optB86b-vdW on r2SCAN geometries predicts that dissolved Ga in niobium carbide (NbC) (No. 225) (rich limits from the elemental reference phases or the onset of spontaneous vacancy formation, neglecting secondary compound phases) (remark: the same calculation in r2SCAN missed its lab check; this route is in doubt) has an equilibrium Ea for Nb-vacancy-assisted diffusion from the ground-state site, Nb-rich of 7.90 eV, an equilibrium activation energy for diffusion by the C vacancy mechanism, relative to its most stable site (Nb-rich limit) of 3.44 eV, an equilibrium activation energy for diffusion by the Nb vacancy mechanism, relative to its most stable site (C-rich limit) of 7.78 eV and an equilibrium Ea for C-vacancy-assisted diffusion from the ground-state site, C-rich of 3.81 eV.

r²SCAN predicts that dissolved Fe in Nb4N3 (No. 139) (rich limits from the elemental reference phases or the onset of spontaneous vacancy formation, neglecting secondary compound phases) (remark: this method missed its lab check) has an equilibrium Ea for Nb-vacancy-assisted diffusion from the ground-state site, Nb-rich of 4.97 eV and an equilibrium activation energy for diffusion by the Nb vacancy mechanism, relative to its most stable site (N-rich limit) of 3.34 eV.